Simulation summary

1. hexagonal VCo3 in P63/mmc, hexagonal, +3% (0001) biaxial strain: HSE density of electronic states g(E) within roughly 0.4 eV on either side of the Fermi level 0.363 states/eV per atom
2. Ti4Ru2CoCu in Amm2: rev-vdW-DF2 density of electronic states g(E) within roughly 0.2 eV on either side of the Fermi level 0.765 states/eV per atom
3. In6P3AsSb2 in P3m1, +1% uniaxial strain along [0001]: GGA-PBEsol computed energy band gap 0.00 eV
4. monoclinic SrBiO3 in P21/c, monoclinic, +3% (010) biaxial strain: GGA-PBEsol E_onset (α = 10 μm⁻¹) 1.055 eV, R(589 nm) 15.99 %, refractive index n (λ = 589 nm) 2.265, k at 589 nm 0.353, refractive index n (λ = 193 nm) 1.582, k at 193 nm 1.378
5. trigonal Sn5SiGe6 in P3m1, trigonal, -3% biaxial strain in (0001), no Poisson relaxation: r²SCAN density of electronic states g(E) within roughly 0.4 eV on either side of the Fermi level 0.066 states/eV per atom, total energy per atom referenced to zero strain 25.47 meV atom⁻¹, average of the two in-plane principal stresses (tension taken as positive) -5.103 GPa
6. tetragonal GeS2 in P42/nmc, tetragonal: HSE06+D3 computed energy band gap 2.39 eV; vs observed: GeS2 (amorphous): optical gap 3.15 eV
7. orthorhombic KNbS3 in Amm2, orthorhombic, uniaxial [001] strain of -2.4%: PET-OMAD-S (machine-learned potential) total energy per atom referenced to zero strain 1.625 meV atom⁻¹, σ (uniaxial, tension positive) -0.960 GPa
8. ThRhAs in P-43m: r²SCAN theoretical density 10.04 g/cm^3, ⟨dNN⟩ 2.696 angstrom, lattice parameter along the a axis 6.472 angstrom
9. trigonal Ti2S3Te in P3m1, trigonal: LDA (VWN) density of electronic states g(E) within roughly 0.2 eV on either side of the Fermi level 0.362 states/eV per atom
10. rhombohedral MgCd2ZnTe4 in R3m, rhombohedral: OFR2 computed energy band gap 1.12 eV
11. tetragonal Ga2Te3 in I41md, tetragonal, fixed Al2Te3 cell: GGA-PBEsol computed smallest direct gap 1.073 eV
12. hexagonal Sc2O3 in P63mc, hexagonal, under an applied pressure of 12 GPa: GGA-PBEsol median photon energy hν for optical transitions 6.908 eV
13. tetragonal La2SnN2Se2 in I4/mmm, tetragonal: HSE12 computed smallest direct gap 1.536 eV
14. tetragonal SrMnP in P4/nmm, tetragonal, under an applied pressure of 4.5 GPa: DFT-LDA net magnetic moment μ 0.48 μB/atom
15. orthorhombic BaCaPb in Pnma, orthorhombic, under an applied pressure of 3 GPa: r²SCAN lattice parameter along the a axis 8.674 angstrom, unit-cell parameter b 5.235 angstrom, c-axis lattice parameter 9.405 angstrom, theoretical density 5.982 g/cm^3, ⟨dNN⟩ 3.301 angstrom, shortest Ba–neighbor distance in the first coordination shell 3.523 angstrom
16. tetragonal CsRbK2Ca4Bi4 in I4mm, tetragonal: r²SCAN volume 42.8 Å³ per atom
17. tetragonal HgSe in I4/mmm, tetragonal: HSE (remark: doubtful: it includes the strain energy of another functional's geometry) heat of formation 0.02 eV/atom; vs observed: HgSe (F-43m): formation enthalpy -43.3 kJ/mol, or -0.224 eV/atom
18. orthorhombic AgMnTiS4 in Imma, orthorhombic: MACE-MPA-0 (machine-learned potential) heat of formation -0.79 eV/atom
19. cubic V6PdPt in Pm-3, cubic: OFR2 density of electronic states g(E) within roughly 0.2 eV on either side of the Fermi level 1.448 states/eV per atom
20. monoclinic MgCo2AsP in Cm, monoclinic: PBEsol+DMFT largest screened d-shell local moment in the paramagnetic phase 0.150 μB, largest instantaneous d-shell moment m_inst 1.350 μB, ratio of the quasiparticle effective mass to the band mass 1.318
21. cubic MgNbFeAl in F-43m, cubic: r²SCAN (remark: without LO-TO splitting) highest optical phonon frequency at Γ 393 cm-1
22. tetragonal MgNi5Sn in P4/mmm, tetragonal, fixed MgPd5Sn cell: LAK density of electronic states g(E) within roughly 0.2 eV on either side of the Fermi level 0.808 states/eV per atom, near-EF spin polarization -59.98 %, maximum spin magnetic moment on a single atom 0.744 μB
23. rhombohedral Hf2VS6 in R-3, rhombohedral, under an applied pressure of 2 GPa: r2SCAN+rVV10 near-EF spin polarization 91.02 %, maximum spin magnetic moment on a single atom 1.209 μB
24. orthorhombic Ni3Cu in Pmmn, orthorhombic: MACE-MPA-0 (machine-learned potential) volume 11.2 Å³ per atom
25. La5CoSn in P4/mmm, -3.6% biaxial strain in the (001) plane, other dimensions held: DFT-LDA density of electronic states g(E) within roughly 0.2 eV on either side of the Fermi level 1.130 states/eV per atom, average of the two in-plane principal stresses (tension taken as positive) -5.471 GPa
26. cubic Ba2CrNbO6 in Fm-3m, cubic, +1.6% strain along the [111] axis, no transverse cell relaxation: GGA-PBEsol (remark: not the ground state) net magnetic moment μ 0.30 μB/atom
27. tetragonal Co2PtNi in P4/mmm, tetragonal, -2.4% (001) biaxial strain: GGA-PBEsol density of electronic states g(E) within roughly 0.2 eV on either side of the Fermi level 0.983 states/eV per atom, average band velocity magnitude at EF 3.458 10⁵ m/s, near-EF spin polarization -59.51 %, maximum spin magnetic moment on a single atom 1.741 μB, average of the two in-plane principal stresses (tension taken as positive) -9.591 GPa
28. trigonal Pb2Cd6S7Se in P3m1, trigonal: r²SCAN lattice parameter along the a axis 4.225 angstrom, c-axis lattice parameter 29.08 angstrom, theoretical density 5.142 g/cm^3, ⟨dNN⟩ 2.591 angstrom
29. rhombohedral MnZrO3 in R3c, rhombohedral, -0.75% (0001) biaxial strain: r²SCAN lattice strain Δd/d0 of the (0001) planes 0.823 %
30. tetragonal PtTeO in P4/mmm, tetragonal: r²SCAN B0 141 GPa
31. SrCaZr2O6 in P4/mmm: WC (remark: doubtful) orientationally averaged effective hole mass (harmonic average) 1.275 mₑ
32. stannite-type Cu2ZnGeTe4, +1% biaxial strain in (110), no Poisson relaxation: HSE computed energy band gap 0.30 eV